CsMnFeCl6 (space group P312)
functional: r2SCAN+U+rVV10 shifted to the HSE06 gap
refractive index at 589 nm (across c): 1.92
refractive index at 589 nm (along c): 1.81

Zr6TiPd (space group I4/mmm)
functional: r²SCAN
remark: metallic, and in good metals electrons carry most of the heat
bulk over shear modulus: 2.60
longitudinal sound speed: 4.71 km/s
transverse sound speed: 2.38 km/s
mean sound speed: 2.66 km/s
Debye temperature: 286 K
minimum lattice thermal conductivity: 0.68 W/(m K)

Ba3Pt2In3 (space group Cmcm)
functional: r²SCAN
width of hyperbolic range: 0.00 eV
mean interband ε2 from 800 to 2500 nm: 29

Ba3PbTe4 (space group Pmmm)
functional: r2SCAN+rVV10
mean Bader charge (Ba): 1.40 e
mean Bader charge (Pb): 0.83 e
mean Bader charge (Te): -1.26 e